Simulation summary

r²SCAN+rVV10 predicts that amorphous germanium-arsenic-antimony-selenium (14 at.% Ge, 19 at.% As, 36 at.% Sb and 31 at.% Se) (remark: a learned potential made the glass) has a ρ of 5.320 g/cm^3, a tensile modulus of 27.9 GPa, a mean coordination number (MCN) of 2.89, a mean bond distance of 2.622 Å and a formation energy per atom (E_form) of -0.0288 eV atom⁻¹.
r²SCAN+rVV10 gives amorphous Ge38As25Se37 (remark: a learned potential made the glass) a ρ of 4.740 g/cm^3, a tensile modulus of 29.8 GPa, a mean coordination number (MCN) of 3.00, a mean bond distance of 2.455 Å and a formation energy per atom (E_form) of -0.0606 eV atom⁻¹.
r²SCAN+rVV10 predicts that amorphous germanium-arsenic-selenium (16 at.% Ge, 11 at.% As and 73 at.% Se) (remark: a learned potential made the glass) has a ρ of 4.275 g/cm^3, a tensile modulus of 14.3 GPa, a mean coordination number (MCN) of 2.43, a mean bond distance of 2.389 Å and a formation energy per atom (E_form) of -0.0960 eV atom⁻¹.
r²SCAN with HSE06's shift predicts that amorphous Si88Al12 oxynitride with 66% N (remark: a learned potential made the glass) has a calculated Tauc optical gap of 4.97 eV and a refractive index at 633 nm of 1.891.
DFT-r2SCAN predicts that nickel-lanthanum-phosphorus amorphous alloy (69 at.% Ni, 25 at.% La and 6 at.% P) (remark: a learned potential made the glass) has a ρ of 7.709 g/cm^3, a mean coordination number (MCN) of 10.9, a mean bond distance of 2.786 Å and a formation energy per atom (E_form) of -0.294 eV atom⁻¹.
a learned potential gives a-La-Si-O (cation ratio La:Si = 63:37) a ρ of 5.101 g/cm^3, a total atom concentration of 66.03 atoms/nm³ and a cation coordination number (average) of 6.075.
r²SCAN+rVV10 predicts that a-Hf21.1Si13.7Sr4.3O34.7N26.2 (remark: a learned potential made the glass) has a ρ of 6.887 g/cm^3, a tensile modulus of 118 GPa, an avg. CN of cations of 5.33, a mean bond distance of 2.093 Å and a formation energy per atom (E_form) of -2.54 eV atom⁻¹.
r²SCAN with HSE06's shift predicts that a-Hf21.4La15.5O56.7N6.3 (remark: a learned potential made the glass) has a calculated Tauc optical gap of 4.27 eV and a refractive index at 633 nm of 2.129.
r²SCAN+rVV10 predicts that amorphous Hf45Y31Ta24 oxide (remark: a learned potential made the glass) has a ρ of 8.012 g/cm^3, a tensile modulus of 125 GPa, an avg. CN of cations of 6.46, a mean bond distance of 2.152 Å and a formation energy per atom (E_form) of -3.61 eV atom⁻¹.
r²SCAN+rVV10 gives a-SiC1.703 (2.605 g/cm3) (remark: a learned potential made the glass) a tensile modulus of 243 GPa, a mean bond distance of 1.814 Å, a formation energy per atom (E_form) of 0.409 eV atom⁻¹ and a hydrostatic pressure of -4.0 GPa.
r²SCAN with HSE06's shift gives a-La-Hf-Zr-O (cation ratio La:Hf:Zr = 50:39:11) (remark: a learned potential made the glass) a calculated Tauc optical gap of 5.33 eV and a refractive index at 633 nm of 2.090.
DFT-r2SCAN predicts that amorphous Al57Y33Ti10 oxide (remark: a learned potential made the glass) has a static relative permittivity εr of 13.2.
r²SCAN+rVV10 gives amorphous germanium-arsenic-tellurium-selenium (32 at.% Ge, 27 at.% As, 27 at.% Te and 14 at.% Se) (remark: a learned potential made the glass) a ρ of 5.034 g/cm^3, a tensile modulus of 26.7 GPa, a mean coordination number (MCN) of 2.92, a mean bond distance of 2.536 Å and a formation energy per atom (E_form) of 0.0203 eV atom⁻¹.
r²SCAN with HSE06's shift gives a-Si-Mg-O (cation ratio Si:Mg = 55:45) (remark: a learned potential made the glass) a calculated Tauc optical gap of 5.89 eV and a refractive index at 633 nm of 1.568.
r²SCAN+rVV10 predicts that amorphous Hf79Al21 oxide (remark: a learned potential made the glass) has a ρ of 8.353 g/cm^3, a tensile modulus of 150 GPa, an avg. CN of cations of 6.02, a mean bond distance of 2.061 Å and a formation energy per atom (E_form) of -3.62 eV atom⁻¹.
DFT-r2SCAN predicts that amorphous gallium-antimony-selenium-sulfur (29 at.% Ga, 18 at.% Sb, 29 at.% Se and 24 at.% S) (remark: a learned potential made the glass) has a static relative permittivity εr of 16.3.
r²SCAN with HSE06's shift predicts that amorphous Al89Ti11 oxide (remark: a learned potential made the glass) has a calculated Tauc optical gap of 4.37 eV and a refractive index at 633 nm of 1.773.
DFT-r2SCAN predicts that amorphous Si60Al35Y5 oxynitride with 46% N (remark: a learned potential made the glass) has a static relative permittivity εr of 7.72.
r²SCAN with HSE06's shift predicts that amorphous Ge12Se88 (remark: a learned potential made the glass) has a refractive index at 1550 nm of 2.534.
DFT-HSE06 predicts that a-Si-Al-La-O (cation ratio Si:Al:La = 60:25:15) (remark: a learned potential made the glass) has a calculated electronic band gap taking tail states into account of 5.69 eV.
DFT-HSE06 predicts that a-Sr21.5Si20.6O48N9.8 (remark: a learned potential made the glass) has a calculated electronic band gap taking tail states into account of 3.99 eV.
r²SCAN with HSE06's shift gives a-Si24.5B15O38.1N22.4 (remark: a learned potential made the glass) a calculated Tauc optical gap of 5.39 eV and a refractive index at 633 nm of 1.654.
a learned potential gives amorphous Mg₀.₅Si₀.₅O₀.₇₈N₀.₄₈ a ρ of 2.831 g/cm^3, a total atom concentration of 84.87 atoms/nm³ and a cation coordination number (average) of 4.403.
r²SCAN with HSE06's shift gives amorphous Sn38In35Ga27 oxide (remark: a learned potential made the glass) a refractive index at 633 nm of 2.064.
r²SCAN+rVV10 predicts that amorphous Si51Mg23Al21Ca5 oxide (remark: a learned potential made the glass) has a ρ of 2.757 g/cm^3, a tensile modulus of 93.5 GPa, an avg. CN of cations of 4.35, a mean bond distance of 1.821 Å and a formation energy per atom (E_form) of -3.05 eV atom⁻¹.
r²SCAN with HSE06's shift gives a-Al-Ta-O (cation ratio Al:Ta = 73:27) (remark: a learned potential made the glass) a calculated Tauc optical gap of 5.02 eV and a refractive index at 633 nm of 1.837.
DFT-HSE06 predicts that amorphous arsenic-antimony-tellurium (46 at.% As, 12 at.% Sb and 42 at.% Te) (remark: a learned potential made the glass) has a calculated electronic band gap ignoring tail states of 1.34 eV.
r²SCAN with HSE06's shift predicts that amorphous germanium-antimony-tellurium-selenium (13 at.% Ge, 15 at.% Sb, 48 at.% Te and 24 at.% Se) (remark: a learned potential made the glass) has a refractive index at 1550 nm of 3.880.
DFT-r2SCAN predicts that a-Si21.7Mg10.2La9O43.1N16 (remark: a learned potential made the glass) has a static relative permittivity εr of 11.7.
r²SCAN+rVV10 predicts that amorphous Sn67In24Zn9 oxide (remark: a learned potential made the glass) has a ρ of 6.622 g/cm^3, a tensile modulus of 123 GPa, an avg. CN of cations of 5.77, a mean bond distance of 2.088 Å and a formation energy per atom (E_form) of -1.75 eV atom⁻¹.
DFT-r2SCAN gives amorphous germanium-antimony-selenium (18 at.% Ge, 18 at.% Sb and 64 at.% Se) (remark: a learned potential made the glass) a static relative permittivity εr of 13.4.
DFT-r2SCAN predicts that a-Al23.8B19.4O40.9N15.9 (remark: a learned potential made the glass) has a static relative permittivity εr of 7.39.